Simulation summary

Formula & Space group & Case & Functional & Remark & Highest zone-center phonon [cm-1] \\
\hline
GaTaHfC & P$\bar{3}$m1, no. 164 & (11$\bar{2}$0) biaxial strain, ε = +1% & r²SCAN & without LO-TO splitting & 643 \\
HgCa$_{2}$F$_{6}$ & Immm, no. 71 & ε$_{biax}$ = +2.4% in the (001) plane, all other strains zero & GGA-PBEsol & without LO-TO splitting & 344 \\
Ni$_{2}$ScCaAs$_{2}$ & P$\bar{3}$m1, no. 164 & - & GGA-PBEsol & without LO-TO splitting & 287 \\
YGe$_{3}$ & Cmcm, no. 63 & (010) biaxial strain, ε = +2.4% & MACE-MPA-0 (machine-learned potential) & without LO-TO splitting & 189 \\